Calculated properties

When AlCl(ads) on Mo(111) (slab area 1.2 × 10⁻¹⁴ cm² per cell) is calculated with rev-vdW-DF2, the work function for an areal density of 9.2 adsorbates per nm² is 5.40 eV, the mean Bader partial charge summed over each adsorbate, at 9.2 adsorbates per square nanometer is 0.36 e, the work function for an areal density of 10.8 adsorbates per nm² is 5.60 eV, the mean Bader partial charge summed over each adsorbate, at 10.8 adsorbates per square nanometer is 0.35 e, the work function for an areal density of 11.6 adsorbates per nm² is 5.69 eV and the mean Bader partial charge summed over each adsorbate, at 11.6 adsorbates per square nanometer is 0.37 e. When a free-standing (101̄0) slab, 1.17 nm thick, of Ru [No. 194] (10-layer slab, Ru-terminated on both sides with an as-cut outer interlayer spacing of 0.78 Å, ordered O adlayer on the top surface at 8.7 atoms/nm²) is calculated with PBEsol on rescaled r²SCAN geometries (remark: this method missed its lab check on elements' work functions), the electron work function W, mean of the top and bottom sides is 5.32 eV.